Relaxed structures from a DFT study of interstitial H near the interface of SiO2 on Ge(001)

They can include metastable forms and reference structures, such as a clean host or a free molecule. Learned potentials proposed many of the starting structures, and made any amorphous part.

A periodic cell (Ge96H5O71Si30, charge +1), relaxed in r2SCAN:
202
Lattice="11.3532 0 0 0 11.3532 0 -0.0758 -0.4005 28.642" pbc="T T T"
O 8.118 7.831 0.061
O 5.623 11.194 0.353
O 11.154 5.803 0.49
Ge 9.815 10.124 0.603
Ge 6.812 6.856 0.737
Ge 10.261 4.323 0.85
Ge 6.668 1.098 1.042
Ge 3.635 3.686 1.043
Ge 1.994 1.842 1.094
Ge 4.495 10.027 1.054
Ge 1.108 6.796 1.169
Ge 8.155 5.157 1.909
Ge 11.239 8.667 2.129
Ge 0.051 2.73 2.309
Ge 5.637 8.325 2.341
Ge 8.431 11.27 2.256
Ge 5.418 2.688 2.375
Ge 2.696 5.461 2.424
Ge 2.858 11.299 2.373
H 8.995 6.33 2.803
Ge 9.88 1.322 3.66
Ge 6.95 4.053 3.717
Ge 4.163 6.941 3.723
Ge 7.101 9.776 3.716
Ge 1.355 9.877 3.693
Ge 10.057 7.263 3.798
Ge 4.202 1.252 3.912
Ge 1.325 4.112 3.885
Ge 8.456 2.707 5.114
Ge 5.61 5.556 5.137
Ge 2.75 8.403 5.11
Ge 11.294 11.274 5.127
Ge 11.27 5.598 5.185
Ge 8.461 8.425 5.213
Ge 5.672 11.173 5.193
Ge 2.769 2.696 5.264
Ge 1.329 1.293 6.618
Ge 7.072 1.284 6.581
Ge 4.218 4.141 6.603
Ge 9.821 4.17 6.558
Ge 1.362 7.01 6.595
Ge 7.031 6.959 6.57
Ge 4.181 9.787 6.564
Ge 9.909 9.85 6.592
Ge 8.476 -0.112 8.009
Ge 5.636 2.707 7.997
Ge 11.272 2.758 7.97
Ge 2.788 5.567 7.997
Ge 8.435 5.564 8.01
Ge 5.605 8.376 7.969
Ge 11.3 8.417 8.022
Ge 2.768 11.217 7.991
Ge 4.197 1.281 9.403
Ge 9.885 1.334 9.393
Ge 1.359 4.142 9.409
Ge 7.041 4.133 9.427
Ge 4.21 6.977 9.412
Ge 9.865 6.982 9.429
Ge 1.362 9.832 9.442
Ge 7.021 9.801 9.384
Ge 5.612 -0.146 10.814
Ge 11.29 -0.06 10.821
Ge 2.777 2.698 10.822
Ge 8.468 2.707 10.82
Ge 5.615 5.55 10.828
Ge 11.303 5.559 10.833
Ge 2.806 8.408 10.813
Ge 8.428 8.413 10.83
Ge 7.052 1.264 12.208
Ge 4.215 4.105 12.229
Ge 9.9 4.096 12.237
Ge 1.391 7.006 12.209
Ge 9.828 9.9 12.205
Ge 1.361 1.305 12.288
Ge 7.009 6.986 12.256
Ge 4.197 9.812 12.27
Ge 11.31 8.517 13.517
Ge 5.656 2.655 13.618
Ge 2.807 5.548 13.602
Ge 8.454 5.522 13.583
Ge 2.758 -0.148 13.701
Ge 8.412 -0.1 13.723
Ge 11.297 2.705 13.733
Ge 5.579 8.389 13.716
Ge 9.934 7.008 14.811
Ge 7.081 4.072 15.012
Ge 4.198 1.287 15.061
Ge 1.348 4.232 15.077
Ge 4.139 6.966 15.12
Ge 1.347 9.78 15.138
Ge 9.848 1.296 15.184
Ge 6.979 9.801 15.155
Ge 0.384 6.199 16.21
Ge 3.051 3.022 16.313
Ge 5.486 5.313 16.336
Ge 8.712 8.48 16.265
Ge 2.238 7.869 16.373
Ge 5.544 -0.106 16.55
Ge 8.793 3.086 16.458
Ge 11.018 10.942 16.531
H 9.864 4.163 16.615
O 9.97 9.56 16.838
O 4.216 4.221 16.919
O 6.675 0.976 17.375
O 2.436 2.325 17.83
O 6.491 5.697 17.756
O 10.859 6.062 17.756
O 8.294 7.666 17.762
H 2.531 8.194 17.834
O 4.601 10.448 17.845
O 8.373 2.729 18.15
O 5.723 8.111 18.106
O 11.275 0.024 18.236
Si 6.954 7.096 18.436
Si 7.051 1.93 18.632
O 1.284 4.519 18.707
Si 5.178 9.386 18.936
O 5.857 2.948 18.977
Si 2.199 3.26 19.124
Si 0.153 5.577 19.156
O 8.952 10.572 19.369
Si 10.556 10.733 19.548
O 3.551 3.88 19.72
O 6.406 9.998 19.762
O 0.823 6.853 19.893
O 11.097 9.244 19.859
O 7.289 1.099 19.989
O 7.281 7.018 20.037
O 4.061 8.864 19.963
Si 5.08 3.723 20.14
O 10.396 4.865 20.071
Si 7.637 10.899 20.24
O 1.53 2.414 20.327
O 5.605 5.21 20.394
O 10.856 0.337 20.815
Si 0.51 8.181 20.765
Si 6.884 5.858 21.104
O 9.555 2.6 21.217
O 8.065 4.769 21.235
Si 9.573 4.216 21.29
O 1.873 8.868 21.314
Si 3.411 8.378 21.353
O 3.378 6.753 21.473
O 5.185 2.999 21.587
O 1.665 4.542 21.838
O 7.864 10.638 21.813
Si 10.448 1.435 21.921
Si 1.607 2.896 21.878
O 11.056 7.689 22.09
Si 2.665 5.68 22.467
O 0.37 2.164 22.596
O 6.47 6.367 22.595
O 4.206 9.056 22.592
O 2.909 2.409 22.684
O 10.309 4.614 22.684
Si 4.264 3.264 22.895
O 9.669 0.676 23.122
Si 8.184 0.059 23.196
O 3.861 4.819 23.155
O 7.174 1.299 23.428
O 1.763 6.577 23.475
Si 0.359 7.402 23.549
O 4.869 0.119 23.566
Si 4.358 9.982 23.91
Si 9.905 5.151 24.143
O 8.316 5.334 24.101
Si 7.049 6.306 24.11
Si 5.785 1.262 24.242
O 5.07 2.703 24.159
O 0.612 8.834 24.245
O 10.669 6.543 24.43
O 7.967 10.363 24.41
O 7.531 7.788 24.504
O 2.911 10.16 24.594
O 5.488 9.363 24.91
Si 7.089 9.208 25.118
O 6.107 5.7 25.305
Si 1.632 9.489 25.292
O 10.202 4.133 25.371
O 6.067 1.005 25.828
O 8.272 2.447 26.071
O 0.811 10.574 26.187
O 2.203 8.314 26.254
Si 9.186 3.7 26.549
Si 6.506 4.991 26.719
H 9.611 7.767 26.688
O 7.491 9.184 26.705
Si 6.849 2.066 26.764
O 5.985 3.457 26.851
O 8.139 4.921 26.918
Si 8.631 8.424 27.577
Si 2.408 8.33 27.844
Si 0.805 10.855 27.781
O 9.987 3.257 27.881
O 5.873 5.848 27.955
O 1.671 0.837 28.072
O 7.184 1.502 28.232
O 3.915 8.74 28.247
H 3.939 3.641 28.257
O 1.987 6.886 28.406
O 10.73 -0.313 28.52
O 1.441 9.503 28.478

A periodic cell (Ge96H5O71Si30, charge +1), relaxed in r2SCAN:
202
Lattice="11.3532 0 0 0 11.3532 0 -0.0758 -0.4005 28.642" pbc="T T T"
O 11.315 5.684 0.395
O 5.646 11.195 0.371
Ge 9.822 10.119 0.59
Ge 10.297 4.298 0.831
Ge 6.947 6.838 0.786
Ge 6.699 1.101 1.036
Ge 3.664 3.673 1.029
Ge 4.521 10.012 1.041
Ge 2.032 1.818 1.085
Ge 1.166 6.768 1.113
Ge 8.413 5.342 2.071
Ge 11.215 8.604 2.091
Ge 0.081 2.701 2.283
Ge 5.661 8.297 2.315
Ge 8.457 11.273 2.257
Ge 5.464 2.71 2.361
Ge 2.726 5.446 2.414
Ge 2.87 11.266 2.364
Ge 10.007 6.811 3.344
Ge 9.899 1.326 3.655
Ge 7.021 4.091 3.671
Ge 4.182 6.931 3.713
Ge 1.337 9.831 3.652
Ge 7.05 9.817 3.69
Ge 4.211 1.267 3.878
Ge 1.342 4.089 3.864
H 8.923 7.433 4.409
Ge 8.454 2.704 5.099
Ge 5.624 5.534 5.114
Ge 11.261 5.57 5.126
Ge 2.746 8.389 5.085
Ge 11.307 11.26 5.095
Ge 2.776 2.688 5.246
Ge 5.644 11.198 5.193
Ge 8.249 8.595 5.404
Ge 9.818 4.166 6.534
Ge 1.34 6.992 6.547
Ge 1.326 1.286 6.601
Ge 7.069 1.287 6.571
Ge 4.22 4.133 6.588
Ge 6.949 6.933 6.636
Ge 4.158 9.787 6.55
Ge 9.95 9.859 6.605
Ge 5.631 2.702 7.994
Ge 11.262 2.753 7.955
Ge 2.766 5.556 7.967
Ge 8.438 5.554 8.009
Ge 5.547 8.386 8.007
Ge 11.306 8.386 8.019
Ge 2.755 11.215 7.985
Ge 8.465 11.238 8.006
Ge 4.189 1.275 9.397
Ge 9.879 1.332 9.387
Ge 1.352 4.132 9.397
Ge 7.032 4.128 9.425
Ge 4.162 6.96 9.422
Ge 9.856 6.973 9.431
Ge 1.353 9.824 9.437
Ge 7.009 9.798 9.387
Ge 5.601 -0.147 10.817
Ge 11.277 -0.07 10.815
Ge 2.768 2.692 10.816
Ge 8.456 2.7 10.819
Ge 5.598 5.545 10.823
Ge 11.297 5.547 10.829
Ge 2.78 8.402 10.825
Ge 8.416 8.405 10.829
Ge 7.039 1.261 12.213
Ge 4.202 4.099 12.227
Ge 9.892 4.087 12.235
Ge 1.37 6.996 12.219
Ge 9.815 9.894 12.203
Ge 1.349 1.298 12.281
Ge 6.994 6.98 12.254
Ge 4.188 9.804 12.27
Ge 11.288 8.508 13.523
Ge 5.643 2.654 13.621
Ge 2.797 5.541 13.605
Ge 8.442 5.514 13.578
Ge 2.745 -0.155 13.696
Ge 8.4 -0.108 13.723
Ge 11.287 2.696 13.732
Ge 5.57 8.384 13.721
Ge 9.912 6.999 14.819
Ge 7.073 4.069 15.014
Ge 4.181 1.281 15.057
Ge 1.337 4.224 15.079
Ge 4.131 6.959 15.125
Ge 1.337 9.771 15.133
Ge 9.838 1.284 15.184
Ge 6.972 9.796 15.162
Ge 0.369 6.191 16.21
Ge 3.041 3.016 16.315
Ge 5.483 5.311 16.346
Ge 8.696 8.469 16.285
Ge 2.225 7.86 16.372
Ge 5.531 -0.106 16.544
Ge 8.785 3.077 16.456
Ge 11.01 10.928 16.528
H 9.861 4.149 16.611
O 9.972 9.538 16.837
O 4.211 4.213 16.912
O 6.643 0.992 17.37
O 2.428 2.325 17.835
O 6.483 5.69 17.773
O 10.842 6.057 17.755
O 8.275 7.672 17.79
H 2.515 8.189 17.833
O 4.586 10.439 17.832
O 8.361 2.725 18.146
O 5.699 8.094 18.117
O 11.278 0.009 18.231
Si 6.935 7.091 18.46
Si 7.031 1.94 18.629
O 1.255 4.508 18.715
Si 5.16 9.383 18.931
O 5.851 2.969 18.98
Si 2.19 3.264 19.128
Si 0.131 5.575 19.159
O 8.939 10.592 19.344
Si 10.543 10.735 19.542
O 3.541 3.906 19.703
O 6.398 9.995 19.742
O 0.802 6.855 19.89
O 11.062 9.242 19.871
O 7.262 1.102 19.983
O 4.039 8.878 19.959
Si 5.062 3.733 20.144
O 10.369 4.874 20.076
O 7.256 7.019 20.064
Si 7.624 10.903 20.222
O 1.545 2.41 20.338
O 5.586 5.215 20.428
O 10.846 0.348 20.801
Si 0.487 8.178 20.767
Si 6.865 5.861 21.139
O 9.538 2.605 21.216
Si 9.555 4.221 21.3
O 8.047 4.772 21.256
Si 3.39 8.386 21.348
O 1.85 8.87 21.308
O 3.363 6.761 21.468
O 5.147 2.986 21.58
O 1.657 4.546 21.837
O 7.859 10.637 21.791
Si 10.436 1.439 21.913
Si 1.598 2.899 21.887
O 11.042 7.68 22.095
Si 2.657 5.686 22.465
O 0.354 2.169 22.591
O 6.456 6.353 22.639
O 4.186 9.067 22.584
O 2.888 2.418 22.717
O 10.295 4.616 22.691
Si 4.25 3.268 22.901
O 9.66 0.671 23.11
Si 8.172 0.06 23.175
O 3.856 4.827 23.152
O 7.166 1.305 23.4
O 4.859 0.133 23.547
O 1.758 6.581 23.475
Si 0.351 7.399 23.553
Si 4.338 10 23.896
O 8.316 5.337 24.133
Si 5.783 1.268 24.225
O 5.073 2.713 24.156
Si 9.904 5.145 24.157
Si 7.042 6.301 24.156
O 0.6 8.834 24.243
O 10.67 6.537 24.441
O 7.946 10.363 24.383
O 7.509 7.793 24.532
O 2.888 10.189 24.571
O 5.462 9.377 24.899
Si 7.063 9.225 25.112
Si 1.625 9.499 25.28
O 10.219 4.115 25.37
O 6.124 5.704 25.378
O 6.075 0.995 25.806
O 8.289 2.423 26.047
O 2.225 8.327 26.228
O 0.799 10.568 26.189
Si 9.207 3.664 26.547
H 9.623 7.872 26.615
O 7.468 9.238 26.697
Si 6.872 2.039 26.75
Si 6.542 4.963 26.774
O 6.012 3.428 26.863
O 8.176 4.889 26.934
Si 8.634 8.477 27.531
Si 2.449 8.339 27.816
Si 0.824 10.847 27.783
O 9.992 3.198 27.879
O 1.699 0.826 28.06
O 5.947 5.763 28.067
O 7.224 1.448 28.203
H 3.941 3.632 28.238
O 3.954 8.77 28.205
O 2.065 6.886 28.381
O 10.764 -0.317 28.55
O 1.468 9.491 28.464
O 8.081 7.428 28.616

A periodic cell (Ge96H5O71Si30, charge +1), relaxed in r2SCAN:
202
Lattice="11.3532 0 0 0 11.3532 0 -0.0758 -0.4005 28.642" pbc="T T T"
O 11.335 5.719 0.361
O 5.682 11.201 0.37
Ge 9.852 10.129 0.59
Ge 6.936 6.868 0.796
Ge 10.288 4.381 0.865
Ge 6.708 1.134 1.024
Ge 3.666 3.698 1.04
Ge 4.524 10.046 1.031
Ge 2.025 1.853 1.087
Ge 1.169 6.798 1.111
Ge 8.433 5.457 2.135
Ge 11.222 8.601 2.098
Ge 8.471 11.314 2.221
Ge 0.075 2.748 2.279
Ge 5.655 8.326 2.309
Ge 5.47 2.725 2.361
Ge 2.717 5.468 2.42
Ge 2.879 11.3 2.357
Ge 9.897 6.993 3.505
Ge 9.916 1.342 3.645
Ge 1.354 9.847 3.632
Ge 7.085 9.842 3.646
Ge 7.047 4.099 3.654
Ge 4.183 6.951 3.711
Ge 4.236 1.268 3.882
Ge 1.331 4.117 3.877
Ge 8.746 8.613 4.893
Ge -0.008 -0.067 5.085
Ge 8.469 2.71 5.095
Ge 5.585 5.48 5.082
Ge 11.237 5.619 5.121
Ge 2.744 8.397 5.083
Ge 2.775 2.685 5.237
Ge 5.684 11.186 5.191
H 7.794 7.692 5.89
Ge 9.842 4.164 6.528
Ge 1.347 6.99 6.548
Ge 4.173 9.784 6.534
Ge 1.349 1.291 6.607
Ge 7.083 1.292 6.565
Ge 4.205 4.111 6.599
Ge 9.976 9.877 6.574
Ge 6.795 6.721 6.785
Ge 5.637 2.69 7.996
Ge 11.273 2.746 7.956
Ge 2.766 5.554 7.971
Ge 5.537 8.391 8.023
Ge 11.312 8.393 8.002
Ge 2.772 11.205 7.983
Ge 8.476 11.225 7.978
Ge 8.463 5.488 8.06
Ge 4.197 1.265 9.4
Ge 9.885 1.312 9.376
Ge 1.357 4.126 9.4
Ge 4.159 6.949 9.435
Ge 9.866 6.98 9.429
Ge 1.36 9.817 9.434
Ge 7.034 9.79 9.381
Ge 7.03 4.087 9.462
Ge 11.287 -0.076 10.812
Ge 2.776 2.685 10.818
Ge 8.47 2.666 10.834
Ge 5.603 5.536 10.835
Ge 11.303 5.543 10.827
Ge 2.779 8.394 10.833
Ge 8.426 8.399 10.834
Ge 5.613 11.194 10.811
Ge 7.045 1.24 12.224
Ge 4.207 4.09 12.235
Ge 9.898 4.079 12.233
Ge 1.373 6.987 12.225
Ge 9.827 9.888 12.205
Ge 1.356 1.292 12.282
Ge 7.002 6.975 12.259
Ge 4.197 9.796 12.268
Ge 11.294 8.499 13.526
Ge 5.651 2.644 13.625
Ge 2.801 5.534 13.612
Ge 8.451 5.506 13.579
Ge 2.754 -0.162 13.694
Ge 8.41 -0.121 13.73
Ge 11.296 2.692 13.733
Ge 5.577 8.38 13.725
Ge 9.919 6.992 14.823
Ge 7.082 4.063 15.015
Ge 4.186 1.275 15.059
Ge 1.34 4.219 15.086
Ge 4.138 6.954 15.128
Ge 1.347 9.764 15.132
Ge 9.847 1.279 15.183
Ge 6.98 9.791 15.168
Ge 0.373 6.187 16.218
Ge 3.047 3.011 16.317
Ge 5.494 5.308 16.347
Ge 8.704 8.464 16.286
Ge 2.232 7.855 16.376
Ge 5.54 -0.105 16.546
Ge 8.796 3.073 16.455
Ge 11.021 10.924 16.524
H 9.874 4.144 16.607
O 9.982 9.534 16.835
O 4.223 4.207 16.904
O 6.646 1.002 17.369
O 2.439 2.33 17.841
O 6.489 5.689 17.776
O 10.846 6.057 17.763
O 8.284 7.667 17.79
H 2.526 8.187 17.836
O 4.597 10.44 17.833
O 8.373 2.724 18.146
O 5.708 8.094 18.118
O 11.294 0.011 18.223
Si 6.944 7.09 18.463
Si 7.038 1.946 18.63
O 1.252 4.506 18.724
Si 5.175 9.385 18.931
O 5.864 2.983 18.981
Si 2.204 3.273 19.133
Si 0.139 5.584 19.169
O 8.953 10.607 19.339
Si 10.558 10.746 19.538
O 3.554 3.937 19.685
O 6.418 9.997 19.734
O 0.819 6.869 19.885
O 11.073 9.253 19.873
O 7.267 1.107 19.982
O 4.055 8.887 19.964
Si 5.07 3.747 20.141
O 10.381 4.9 20.102
O 7.268 7.023 20.065
Si 7.638 10.91 20.219
O 1.582 2.414 20.349
O 5.599 5.223 20.439
O 10.861 0.367 20.79
Si 0.502 8.19 20.766
Si 6.878 5.873 21.148
O 9.553 2.62 21.217
Si 9.567 4.235 21.32
O 8.058 4.784 21.275
O 1.864 8.886 21.307
Si 3.403 8.4 21.352
O 3.374 6.776 21.472
O 5.137 2.989 21.571
O 1.672 4.557 21.838
O 7.875 10.642 21.787
Si 10.45 1.452 21.908
Si 1.615 2.91 21.897
O 11.058 7.689 22.093
Si 2.669 5.699 22.469
O 0.366 2.18 22.59
O 6.469 6.375 22.644
O 4.198 9.083 22.587
O 2.894 2.434 22.744
O 10.303 4.617 22.718
Si 4.26 3.283 22.904
O 9.677 0.678 23.102
Si 8.188 0.072 23.168
O 3.871 4.843 23.153
O 7.182 1.317 23.386
O 4.873 0.15 23.546
O 1.767 6.591 23.479
Si 0.363 7.415 23.554
Si 4.355 10.016 23.899
O 5.1 2.734 24.149
O 8.322 5.355 24.147
Si 5.802 1.286 24.217
Si 9.911 5.166 24.179
Si 7.053 6.326 24.162
O 0.618 8.853 24.237
O 10.677 6.562 24.443
O 7.963 10.384 24.382
O 7.531 7.816 24.529
O 2.907 10.201 24.579
O 5.482 9.395 24.898
Si 7.083 9.246 25.113
Si 1.639 9.512 25.282
O 10.229 4.159 25.411
O 6.124 5.745 25.382
O 6.094 1.021 25.797
O 8.294 2.471 26.05
O 2.228 8.334 26.229
O 0.818 10.586 26.187
Si 9.203 3.709 26.577
H 9.615 7.857 26.627
Si 6.874 2.079 26.741
O 7.489 9.263 26.696
O 6.006 3.463 26.848
Si 6.535 5 26.779
O 8.167 4.935 26.946
Si 8.643 8.493 27.54
Si 2.469 8.358 27.816
Si 0.844 10.866 27.782
O 9.947 3.243 27.931
O 1.717 0.845 28.062
O 5.938 5.788 28.077
O 7.216 1.494 28.196
O 3.973 8.811 28.185
H 3.955 3.656 28.252
O 2.112 6.908 28.403
O 10.783 -0.299 28.546
O 1.486 9.509 28.462
O 8.065 7.473 28.639

A periodic cell (Ge96H5O71Si30, net moment 1 μB), relaxed in r2SCAN:
202
Lattice="11.3532 0 0 0 11.3532 0 -0.0758 -0.4005 28.642" pbc="T T T"
O 8.102 7.874 0.009
O 11.334 5.708 0.399
O 5.648 11.219 0.386
Ge 9.839 10.145 0.611
Ge 6.907 6.841 0.802
Ge 10.274 4.377 0.902
Ge 3.659 3.695 1.023
Ge 6.696 1.125 1.062
Ge 2.014 1.84 1.068
Ge 4.512 10.045 1.056
Ge 1.136 6.804 1.172
Ge 11.178 8.637 2.143
Ge 8.424 5.476 2.187
Ge 0.083 2.713 2.286
Ge 5.645 8.328 2.334
Ge 8.452 11.279 2.28
Ge 5.455 2.742 2.383
Ge 2.74 5.47 2.429
Ge 2.86 11.303 2.381
Ge 9.762 7.142 3.526
Ge 9.898 1.34 3.668
Ge 7.016 4.118 3.68
Ge 4.174 6.965 3.738
Ge 1.347 9.844 3.662
Ge 7.077 9.798 3.717
Ge 1.395 4.061 3.849
H 9.977 4.38 3.762
Ge 4.23 1.272 3.891
Ge 10.891 5.316 4.769
Ge 8.426 2.696 5.132
Ge 5.622 5.545 5.136
Ge 2.677 8.344 5.141
Ge 11.297 11.254 5.115
Ge 8.467 8.416 5.155
Ge 5.643 11.162 5.199
Ge 2.81 2.692 5.279
Ge 1.168 6.825 6.411
Ge 7.041 6.97 6.542
Ge 4.143 9.755 6.531
Ge 1.335 1.284 6.596
Ge 7.05 1.263 6.567
Ge 9.796 4.127 6.588
Ge 4.226 4.156 6.617
Ge 9.909 9.816 6.56
Ge 2.735 5.607 7.933
Ge 5.639 2.702 8.004
Ge 11.284 2.749 7.982
Ge 8.438 5.571 8.014
Ge -0.019 8.367 7.955
Ge 5.595 8.367 7.954
Ge 2.762 11.201 7.985
Ge 8.477 11.219 7.988
Ge 4.19 1.274 9.389
Ge 9.882 1.315 9.374
Ge 1.383 4.149 9.386
Ge 7.041 4.136 9.421
Ge 4.189 6.958 9.376
Ge 9.877 6.998 9.405
Ge 1.337 9.809 9.408
Ge 7.016 9.792 9.364
Ge 11.284 -0.078 10.812
Ge 2.776 2.695 10.818
Ge 8.472 2.702 10.812
Ge 5.602 5.549 10.818
Ge 11.304 5.554 10.813
Ge 2.797 8.4 10.791
Ge 8.425 8.407 10.821
Ge 5.609 11.201 10.808
Ge 7.05 1.261 12.196
Ge 4.213 4.1 12.221
Ge 9.905 4.094 12.222
Ge 1.388 6.998 12.192
Ge 7.003 6.982 12.243
Ge 9.82 9.893 12.196
Ge 1.353 1.298 12.271
Ge 4.188 9.8 12.251
Ge 11.302 8.503 13.512
Ge 5.655 2.653 13.618
Ge 2.803 5.543 13.6
Ge 8.452 5.517 13.574
Ge 2.752 -0.156 13.69
Ge 8.408 -0.105 13.72
Ge 11.296 2.701 13.727
Ge 5.574 8.386 13.711
Ge 9.929 6.997 14.813
Ge 4.19 1.279 15.049
Ge 7.086 4.07 15.008
Ge 1.341 4.23 15.074
Ge 4.137 6.962 15.117
Ge 1.345 9.768 15.124
Ge 6.975 9.798 15.15
Ge 9.849 1.288 15.175
Ge 0.377 6.193 16.218
Ge 3.051 3.02 16.307
Ge 5.492 5.312 16.34
Ge 8.704 8.472 16.271
Ge 2.236 7.865 16.373
Ge 5.539 -0.104 16.544
Ge 8.797 3.079 16.453
Ge 11.018 10.929 16.523
H 9.873 4.151 16.615
O 9.958 9.558 16.845
O 4.228 4.208 16.911
O 6.652 0.992 17.376
O 2.442 2.334 17.834
O 6.483 5.692 17.776
O 10.852 6.061 17.769
O 8.281 7.668 17.775
H 2.528 8.197 17.833
O 4.598 10.447 17.841
O 8.377 2.725 18.147
O 5.709 8.101 18.122
O 11.29 0.008 18.229
Si 6.945 7.093 18.454
Si 7.046 1.942 18.629
O 1.272 4.517 18.723
Si 5.173 9.389 18.936
O 5.869 2.975 18.983
Si 2.209 3.271 19.127
Si 0.149 5.585 19.169
O 8.951 10.594 19.35
Si 10.555 10.739 19.541
O 3.559 3.915 19.703
O 6.411 10 19.748
O 0.827 6.867 19.892
O 11.075 9.248 19.88
O 7.277 1.107 19.985
O 4.055 8.885 19.969
Si 5.08 3.739 20.145
O 10.398 4.891 20.103
O 7.273 7.024 20.056
Si 7.636 10.909 20.226
O 1.566 2.413 20.335
O 5.606 5.219 20.435
O 10.856 0.358 20.797
Si 0.505 8.186 20.774
Si 6.884 5.874 21.141
O 9.555 2.617 21.216
Si 9.575 4.232 21.319
O 8.068 4.787 21.264
O 1.866 8.882 21.316
Si 3.405 8.396 21.358
O 3.376 6.771 21.476
O 5.162 2.988 21.578
O 1.672 4.55 21.834
O 7.872 10.644 21.795
Si 10.448 1.447 21.911
Si 1.615 2.903 21.885
O 11.06 7.679 22.097
Si 2.67 5.69 22.467
O 0.37 2.172 22.586
O 6.475 6.379 22.634
O 4.201 9.078 22.592
O 2.903 2.422 22.715
O 10.308 4.607 22.719
Si 4.266 3.271 22.901
O 9.67 0.683 23.107
O 3.871 4.83 23.147
Si 8.184 0.069 23.179
O 7.173 1.309 23.402
O 1.767 6.575 23.48
O 4.866 0.139 23.569
Si 0.363 7.4 23.56
Si 4.356 10 23.915
O 8.321 5.346 24.126
Si 5.796 1.275 24.24
O 5.086 2.72 24.156
Si 9.907 5.151 24.182
Si 7.053 6.319 24.156
O 0.624 8.836 24.238
O 10.677 6.546 24.445
O 7.966 10.373 24.385
O 7.538 7.805 24.531
O 2.91 10.168 24.597
O 5.49 9.377 24.901
Si 7.091 9.234 25.124
Si 1.634 9.49 25.3
O 10.216 4.142 25.41
O 6.115 5.727 25.358
O 6.092 1.015 25.817
O 8.292 2.458 26.074
O 0.802 10.574 26.178
O 2.205 8.313 26.256
Si 9.195 3.707 26.592
H 9.607 7.855 26.664
O 7.491 9.261 26.701
Si 6.872 2.071 26.769
O 6.005 3.458 26.847
Si 6.523 4.999 26.77
O 8.155 4.939 26.924
Si 8.633 8.495 27.575
Si 2.439 8.358 27.849
Si 0.817 10.865 27.775
O 9.941 3.265 27.945
O 1.714 0.83 28.038
O 5.916 5.806 28.044
O 7.201 1.487 28.224
H 3.972 3.638 28.237
O 3.941 8.826 28.203
O 10.746 -0.288 28.512
O 2.076 6.921 28.454
O 1.446 9.512 28.466
